Ca2AuCu3 [Cm, No. 8] by DFT-r2SCAN -> formation energy -0.30 eV atom⁻¹
In3P2Bi [I-4m2] by DFT-PBEsol -> formation energy -0.05 eV atom⁻¹
Sr2NiO3 [Immm, No. 71] by PET-OMat-S (machine-learned potential) -> lowest Γ-point phonon frequency excluding acoustic modes (imaginary reported as negative) 114.3 cm⁻¹
Ba3PtO4 [I4/mmm, No. 139], +1% biaxial strain in the (001) plane by DFT-HSE06 -> calculated band gap 3.07 eV
Ta3Cr2MoCo3Pt3 [P-1, No. 2] by DFT-PBEsol -> TaMoCoPt–TaCrCoPt mixing energy (Pmmm endmembers as reference) 7.311 meV atom⁻¹, Hill-averaged Poisson ratio 0.279, longitudinal sound speed in the polycrystalline material 5.321 km/s, polycrystalline transverse sound velocity 2.944 km/s, elastic-constant Debye temperature T_D 408.4 K
NbRh3In2 [P4/mmm, No. 123] by DFT-PBEsol -> DOS within ~0.2 eV of E_F 0.543 states/eV per atom, Voigt–Reuss–Hill shear modulus 76.60 GPa, Young's modulus E in the Hill approximation 202.7 GPa, C11 287.4 GPa, C12 123.7 GPa, C13 160.3 GPa
PbSi3O8 [P2/m, No. 10] by PET-OMAD-S (machine-learned potential) (remark: without LO-TO splitting) -> highest optical phonon frequency at Γ 903 cm⁻¹
SrBi2O4 [R-3m, No. 166], +4.5% uniaxial strain along [11-20] by mTASK -> calculated band gap 3.50 eV
HfSiC2 [R3m] by LAK -> calculated smallest direct gap 1.821 eV
Hf2TiGeO8 [Cmmm, No. 65] by DFT-HSE06 -> calculated band gap 3.38 eV
ordered Ba0.5Sr0.5Al2O4 [P1, No. 1] by MS0 (remark: doubtful) -> hole effective mass m_h* harmonically averaged over directions 6.747 m0
Nb3RuCN2 [Imm2, No. 44] by DFT-HSE06 -> calculated band gap 0.00 eV